Computed values

According to DD-RSH-CAM, Y on Ga's site in β-Ga2O3 (C2/m) (on the 4i site with 6 O neighbours at a mean 2.00 Å) (remark: this charge state isn't settled) has a distance from the Y atom to its nearest neighbour, O (charge +2) of 2.10 Å, a displacement of the Y atom from the lattice site (charge +2) of 0.40 Å, a distance from the Y atom to its nearest neighbour, O (charge +1) of 2.13 Å, a displacement of the Y atom from the lattice site (charge +1) of 0.15 Å, a distance from the Y atom to its nearest neighbour, O (charge 0) of 2.14 Å and a displacement of the Y atom from the lattice site (charge 0) of 0.12 Å.

At the rev-vdW-DF2//r2SCAN+rVV10 level, the etch step *SnF + *O + HF(g) + HF(g) → *SnF-F + *O-H + HF(g) (HF splitting its H-F bond over SnF and O, with a second HF as the proton's relay) on fluorinated rutile SnO2(110), with 4.7 terminal F and 4.7 bridging F per nm² (computational cell spanning 1.29 nm² in the surface plane) (remark: not checked against measurements; sensitive to the slab's thickness) shows a co-adsorption energy of both molecules before reaction (negative if bound) of -0.76 eV.